Computed values

| Formula | Case | Theory | Remark | Result |
|---|---|---|---|---|
| the reaction CH3NCCH* + O* → CH2NCCH* + OH* on Ru(10-11) | - | rev-vdW-DF2 | not checked against measurements | ΔE_rxn (species adsorbed separately) 0.59 eV |
| CHC(a) → C2(a) + H(a) on the Ni(111) facet | - | optB88-vdW//rev-vdW-DF2 | not checked against measurements | ΔE_rxn (species adsorbed separately) 0.53 eV |
| reaction MoO2(acac)* → MoO(acac)* + O* on Mo(111) | acac: acetylacetonate | rev-vdW-DF2 | this method puts whole depositions too far uphill | ΔE_rxn (species adsorbed separately) -0.11 eV |
| Ti(NH3)* ⟶ Ti* + NH3* dissociation on the mixed N/Ti-terminated (100) facet of TiN | - | RPBE//rev-vdW-DF2 | this method puts whole depositions too far uphill | ΔE_rxn (species adsorbed separately) 0.42 eV |
| reaction of adsorbed hfac with adsorbed HCOOH to give adsorbed Hhfac and adsorbed HCOO on Rh(211) | Hhfac: hexafluoroacetylacetone (enol), hfac: hexafluoroacetylacetonate | RPBE//rev-vdW-DF2 | not checked against measurements | ΔE_rxn (species adsorbed separately) -0.98 eV |
| the reaction CCHCHCC* → CHCHCC* + C* on Al/Ir-terminated IrAl(110) | - | optB88-vdW//rev-vdW-DF2 | not checked against measurements | ΔE_rxn (species adsorbed separately) 0.98 eV |
| dissociation of adsorbed SiHCl2 into adsorbed SiCl2 and an adsorbed H atom on Si-terminated IrSi(011) (axes b < a < c) | - | optB88-vdW//rev-vdW-DF2 | not checked against measurements | ΔE_rxn (species adsorbed separately) -0.28 eV |
| clean Si(111)-2x2, adatom model | reaction PH3(g) → PH2* + H* (dissociative adsorption; PH2 goes to the Si rest atom and H to the Si adatom) at an adatom and the nearest rest atom (bare Si and bare Si), surface supercell of 1.54 nm² | r2SCAN+rVV10 | not checked against measurements | energy of the product relative to the separated reactants -2.03 eV |
| dissociation step *IrO(CH2CHCH2) → *IrO + *CH2CHCH2 on the (211) facet of Ir | - | rev-vdW-DF2 | this method puts whole depositions too far uphill | ΔE_rxn (species adsorbed separately) -1.02 eV |
| amorphous Al2O3 with 7.2 OH/nm² | reaction BuPO3H2 → O2P(OH)Bu* + H* (by O-H scission; BuPO3H2 = butylphosphonic acid), supercell area of 1.11 nm² | ωB97M-V//r2SCAN+rVV10 | not checked against measurements; one patch of a glass that a learned potential made; other bonds change too; the slab has a lower form | adsorbed-product state energy with respect to the isolated reactants (with annealing of the surface) -2.31 eV |
| the reaction (Cp)* → cyclo[CCHCHCHCH]* + H* on Si-terminated tetragonal MoSi2(112) | - | r2SCAN+rVV10//rev-vdW-DF2 | not checked against measurements; the surface itself rearranges | ΔE_rxn (species adsorbed separately) -0.15 eV |
| amorphous HfO2 with 6.7 OH/nm² | reaction O-H* + HfCl4 → O-HfCl3* + HCl at a full inhibitor layer of 2,2,6,6-tetramethyl-3,5-heptanedione (enol) (bound by Hthd + OH* → C11H19O2* + H2O; 1.7 per nm²), supercell area of 1.19 nm² | r2SCAN+rVV10 | not checked against measurements; a surface atom is drawn up, over an unknown barrier; one patch of a glass that a learned potential made | ΔE_rxn (separated reactants → separated products) 0.84 eV |